Simulation summary

Compound  System  Theory  Remark  Result
β-Si3N4(0001) with 6.0 NH2 and 6.0 NH per nm²  band of the rock of NH2 bonded to Si (3 modes per cell) at the reacting site after the step N-H* + Hf(MeCp)2Me(OMe) → N-Hf(MeCp)2(OMe)* + CH4, 1.5 nm² cell  DFT (PBEsol)  not checked against measurements; the product may have lower forms; rough, from few k-points  infrared intensity (per cell, summed over both in-plane directions) 190 km/mol
a-SiO2 (4.1 OH/nm²)  band of the O-H stretch of hydrogen-bonded OH bonded to Si (the higher in wavenumber of 2 such; 2 modes per cell), 1.5 nm² surface cell  r2SCAN+rVV10  not checked against measurements; one small patch, and a learned potential made the glass  infrared intensity (per cell, field normal to the surface) 22 km/mol
fully passivated Ge(100)-2×1 with one OH on each dimer atom along one side of the row and one H on each along the other  band of the antisymmetric C-H stretch of CH3 bonded to N (the lower in wavenumber of 2 such; 9 modes per cell) at the reacting site after the step O-H* + Hf(NMe2)4 → O-Hf(NMe2)3* + HNMe2, 1.3 nm² surface cell  rev-vdW-DF2  not checked against measurements; the product may have lower forms  infrared intensity (per cell, field normal to the surface) 76 km/mol
p(2×2) buckled-dimer reconstruction of clean Si(100)  band of the scissor of CH2 bonded to C and N (mixed with the antisymmetric deformation of CH3 bonded to C; antisymmetric deformation of CH3 bonded to N; 2 modes per cell) at the reacting site after the step Hf(NEtMe)4 → Hf(NEtMe)3* + NEtMe*, 1.2 nm² surface cell  rev-vdW-DF2  not checked against measurements; the product may have lower forms  infrared intensity (per cell, field normal to the surface) 3.0 km/mol
saturated AlN(10-10) with one Al–NH2 bond per topmost Al and one N–H bond per topmost N  band of the Mo-O stretch of O bonded to Mo (mixed with the twist of NH2 bonded to Al and Mo; bend of NH bonded to three Al; the lower in wavenumber of 2 such; one mode per cell) at the reacting site after the step N-H* + MoO2Cl2 → N-MoO2Cl* + HCl, 0.9 nm² surface cell  DFT (PBEsol)  not checked against measurements; the product may have lower forms; rough, from few k-points  infrared intensity (per cell, summed over both in-plane directions) 370 km/mol
hydroxylated m-HfO2(-111) surface (OH coverage: 2.3 nm⁻² terminal, 2.3 nm⁻² bridging)  band of the bend of OH bonded to Hf (one mode per cell) at the reacting site before the step OH* + aniline → NHPh* + H2O, 1.3 nm² surface cell  DFT (PBEsol)  not checked against measurements  infrared intensity (per cell, field normal to the surface) 18 km/mol
Si0.5Ge0.5(100)-(2×1), with one H on each dimer atom  band of the antisymmetric C-H stretch of CH3 bonded to N (the higher in wavenumber of 2 such; 3 modes per cell) at the reacting site after the step Si-H* + Hf(NMe2)4 → Si-Hf(NMe2)3* + HNMe2, 1.2 nm² cell  rev-vdW-DF2  not checked against measurements; one random arrangement of the alloy; the product may have lower forms  infrared intensity (per cell, field normal to the surface) 4.2 km/mol
clean α-Al2O3(0001) surface  band of the C-H stretch of CH3 bonded to N (the highest in wavenumber of 3 such; one mode per cell) at the reacting site after the step SiMe3(NMe2) → SiMe3* + NMe2*, 1.4 nm² surface cell  r2SCAN+rVV10  not checked against measurements; the product may have lower forms  infrared intensity (per cell, field normal to the surface) 7.5 km/mol
H-covered 4H-SiC(0001) with bilayer steps  band of the C-H stretch of CH bonded to three Si (2 modes per cell) at the reacting site before the step H* + H* → H2(g) (at two neighbouring atoms of a step's edge (C-H and C-H); with very narrow terraces), 2.6 nm² cell  rev-vdW-DF2  not checked against measurements  infrared intensity (per cell, field normal to the surface) 0.0 km/mol
bare molybdenum (110) substrate  band of the in-plane vibration of H bonded to three Mo (mixed with the up-and-down vibration of H bonded to three Mo; 2 modes per cell) at the reacting site after the step NH3 → NH2* + H* (NH3 dissociates at a bond to H), 1.1 nm² surface cell  r2SCAN+rVV10  not checked against measurements; the product may have lower forms  infrared intensity (per cell, field normal to the surface) 0.4 km/mol
bare ruthenium (0001) substrate  band of the up-and-down vibration of H bonded to three Ru (one mode per cell) at the reacting site after the step N2H4 → NHNH2* + H* (N2H4 dissociates at a bond to H), 1.0 nm² surface cell  DFT (PBEsol)  not checked against measurements; the product may have lower forms  infrared intensity (per cell, field normal to the surface) 0.2 km/mol